{"compound": "3C-SiC", "space_group": "#216", "system": "N_i migration, path: the lowest for long-range travel, charge +1", "method": "r²SCAN", "remark": "a change of spin could lower the barrier; not checked against measurements", "barrier height for migration [eV]": 2.71, "volume of migration, defined as +∂E_m/∂p [Å^3]": -1.4, "strain derivative of the migration barrier for biaxial strain in the (001) plane (tensile positive), minimum over orientations [meV/%]": -58, "rate of change of the diffusion barrier with equibiaxial tensile strain in the (001) plane, highest value over orientations [meV/%]": 197, "(∂E_m/∂ε)_min over orientations, uniaxial stress along [110], tension positive [meV/%]": -64, "max. dE_m/dε over orientations (uniaxial stress ∥ [110], tensile ε > 0) [meV/%]": 137}
{"compound": "HfN", "space_group": "#225", "system": "Au_i migration", "method": "RPBE on r2SCAN geometries", "remark": "not checked against measurements", "migration barrier in all three dimensions [eV]": 2.67, "solution energy at the highest saddle point, relative to bulk Au [eV]": 12.49, "energy cost of the true interstitial over the most stable form, where it replaces a host atom on its site [eV]": 2.60, "diffusion barrier between interstitial sites, excluding paths that rest on a host atom's site [eV]": 0.07}
{"compound": "rhodium adatom on the (331) face of fcc rhodium", "system": "bulk-truncated surface, enlarged supercell with 180 sites", "method": "GGA-PBEsol", "remark": "the same calculation in r2SCAN missed its lab check", "migration energy along [-110] [eV]": 0.67}
{"compound": "NiAl", "space_group": "#221", "system": "vacancy-mediated migration of Na, Al-site substitutional–vacancy pair, vacancy also on the Al site", "method": "RPBE on r2SCAN geometries", "remark": "not checked against measurements; an upper bound; activation energies built on it missed their lab check", "migration barrier in all three dimensions [eV]": 1.87, "peak energy of the highest impurity–vacancy exchange step, measured from the most strongly bound impurity–vacancy pair [eV]": 0.92}
{"compound": "Ta4N5", "space_group": "#87", "system": "Ag_i migration", "method": "r²SCAN", "remark": "not checked against measurements; a lower path may be missing", "migration energy along [001] [eV]": 3.96, "upper limit on the migration energy for diffusion in all three dimensions [eV]": 4.53, "solution energy at the highest saddle point, relative to bulk Ag [eV]": 8.41}
{"compound": "rutile GeO2", "system": "vacancy-assisted diffusion of substitutional N on O sites, path: the lowest for long-range travel, charge +1", "method": "GGA-PBEsol", "remark": "not checked against measurements", "barrier height for migration [eV]": 2.38}
{"compound": "fluorite-type CoSi2", "space_group": "#225", "system": "vacancy-assisted diffusion of substitutional In on Co sites, path: the lowest for long-range travel", "method": "r²SCAN", "remark": "not checked against measurements", "barrier height for migration [eV]": 3.20, "volume of migration, defined as +∂E_m/∂p [Å^3]": 5.6, "strain derivative of the migration barrier for biaxial strain in the (001) plane (tensile positive), minimum over orientations [meV/%]": -100, "rate of change of the diffusion barrier with equibiaxial tensile strain in the (001) plane, highest value over orientations [meV/%]": 16, "(∂E_m/∂ε)_min over orientations, uniaxial stress along [100], tension positive [meV/%]": -61, "max. dE_m/dε over orientations (uniaxial stress ∥ [100], tensile ε > 0) [meV/%]": 11}
{"compound": "surface vacancy on fcc Cu(311)", "system": "ideal bulk termination", "method": "r²SCAN", "remark": "this method missed its lab check on pure metals' adatoms", "migration energy along [0-11] [eV]": 0.58, "activation energy Q for diffusion in the [0-11] direction, including formation and migration [eV]": 0.87, "migration barrier across [0-11] [eV]": 0.91, "total diffusion barrier perpendicular to [0-11] (formation energy plus migration barrier) [eV]": 1.20}
{"compound": "Ir SIA diffusion along the Σ3(111)[1-10] STGB of CsCl-type IrAl", "method": "r²SCAN", "remark": "not checked against measurements", "migration energy along [1-10] [eV]": 2.85, "migration energy along [11-2] [eV]": 2.85, "lowest-direction migration energy relative to bulk [eV]": 2.19, "migration barrier in the easiest direction minus the bulk's, plus the segregation energy [eV]": -6.71}
{"compound": "atomic Lu(ads) on the Lu-terminated (010) plane of CrB-type LuSi", "system": "unreconstructed surface, lowest-energy termination", "method": "GGA-PBEsol", "remark": "the same calculation in r2SCAN missed its lab check on pure metals' adatoms; uses lower magnetic states in which it wasn't relaxed; this ideal face wouldn't be stable in equilibrium", "migration energy along [001] [eV]": 0.50, "ΔE_f + ΔE_m for diffusive transport along [001], stoichiometric crystal at 300 °C [eV]": 3.00, "migration barrier across [001] [eV]": 0.96, "sum of formation and migration energies for diffusion across [001], stoichiometric composition at 300 °C [eV]": 3.46}
{"compound": "monoclinic ZrO2", "system": "H_i migration, path: the lowest for long-range travel within one plane, charge +1", "method": "GGA-PBEsol", "remark": "not checked against measurements", "barrier height for migration [eV]": 0.46}
{"compound": "VN", "space_group": "#187", "system": "vacancy-mediated migration of Ru, N-site substitutional–vacancy pair, vacancy also on the N site", "method": "RPBE on r2SCAN geometries", "remark": "not checked against measurements; an upper bound; a lower path may be missing; activation energies built on it missed their lab check", "migration energy in the (001) plane [eV]": 3.38}
{"compound": "Ti adatom on Al/Ti-terminated Cmmm Al2Ti(010)", "system": "unreconstructed, most stable termination, a < b", "method": "GGA-PBEsol", "remark": "the same calculation in r2SCAN missed its lab check on pure metals' adatoms; its lowest form is Ti on Al's site plus Al adatom; uses lower magnetic states in which it wasn't relaxed", "migration energy along [100] [eV]": 0.60, "ΔE_f + ΔE_m for diffusive transport along [100], stoichiometric crystal at 300 °C [eV]": 3.01, "migration energy in the [100] direction referenced to the lowest metastable state on the path [eV]": 0.54, "migration barrier across [100] [eV]": 0.60, "sum of formation and migration energies for diffusion across [100], stoichiometric composition at 300 °C [eV]": 3.01, "E_m across [100] (from the lowest metastable state on the path) [eV]": 0.54}
{"compound": "TaSi2", "space_group": "#180", "system": "point defect V_Si", "method": "RPBE", "remark": "the same calculation in r2SCAN missed its lab check on diffusion in compounds", "basal-plane migration energy [eV]": 0.47, "activation enthalpy of diffusion perpendicular to c, ΔH_f + ΔH_m, at stoichiometry and 300 °C [eV]": 2.24, "migration energy along the c axis [eV]": 0.81, "activation energy for diffusion along c (formation + migration), stoichiometric crystal at 300 °C [eV]": 2.58}
{"compound": "diffusion of the Si self-interstitial along the coincidence interface of tetragonal MoSi2(110) with β-Si3N4(0001)", "system": "matched at 3:1 surface cells, rotated by 29.9°, Si3N4 strained by 3.1% and 2.8%", "method": "GGA-PBEsol", "remark": "the same calculation in r2SCAN missed its lab check; an idealized interface; may depend on the cell's width", "migration energy along [-111] [eV]": 1.76, "migration barrier in the plane, perpendicular to [-111] [eV]": 1.76, "lowest-direction migration energy relative to bulk [eV]": 1.35, "migration barrier in the easiest direction minus the bulk's, plus the segregation energy [eV]": -4.77}
{"compound": "diffusion of the Sc vacancy in bulk Al3Sc", "method": "r²SCAN", "remark": "this method missed its lab check", "migration energy (E_m) [eV]": 3.88}
{"compound": "the Ru vacancy on Al-terminated CsCl-type RuAl(210)", "system": "ideal cut, lowest-energy termination", "method": "GGA-PBEsol", "remark": "the same calculation in r2SCAN missed its lab check on pure metals' adatoms; uses lower magnetic states in which it wasn't relaxed", "migration energy along [001] [eV]": 1.75, "ΔE_f + ΔE_m for diffusive transport along [001], stoichiometric crystal at 300 °C [eV]": 2.25}
{"compound": "diamond (C)", "system": "Al_i migration, path: the lowest for long-range travel, charge +3", "method": "r²SCAN", "barrier height for migration [eV]": 1.88}
{"compound": "hexagonal close-packed Ti", "system": "vacancy-assisted diffusion of substitutional Ag on Ti sites, path: the lowest for long-range travel within one plane", "method": "r²SCAN", "barrier height for migration [eV]": 0.84}
{"compound": "TiN", "space_group": "#225", "system": "Mn_i migration", "method": "r²SCAN", "remark": "not checked against measurements", "migration barrier in all three dimensions [eV]": 0.74, "solution energy at the highest saddle point, relative to bulk Mn [eV]": 8.00}
{"compound": "rock-salt ZrN", "space_group": "#225", "system": "C_i migration, path: the lowest for long-range travel", "method": "GGA-PBEsol", "remark": "not checked against measurements", "barrier height for migration [eV]": 2.16, "volume of migration, defined as +∂E_m/∂p [Å^3]": 0.5, "biaxial strain sensitivity of the activation energy for migration, (001) plane, tension positive [meV/%]": -12, "slope of the hopping barrier versus tensile strain for uniaxial loading along [100] [meV/%]": -5}
{"compound": "wurtzite AlN", "space_group": "#186", "system": "Cr_i migration, path: the lowest for long-range travel within one plane, charge 0", "method": "GGA-PBEsol", "remark": "a change of spin could lower the barrier; not checked against measurements", "barrier height for migration [eV]": 1.49, "volume of migration, defined as +∂E_m/∂p [Å^3]": 9.5}
{"compound": "fcc Ir", "space_group": "Fm-3m", "system": "Mg migration by the vacancy mechanism, path: the lowest for long-range travel, on Ir's site, paired with a vacancy of Ir", "method": "RPBE", "barrier height for migration [eV]": 2.51}
{"compound": "wurtzite BeO", "space_group": "#186", "system": "vacancy-assisted diffusion of substitutional C on O sites, path: the lowest for long-range travel within one plane, charge 0", "method": "GGA-PBEsol", "remark": "not checked against measurements", "barrier height for migration [eV]": 2.90}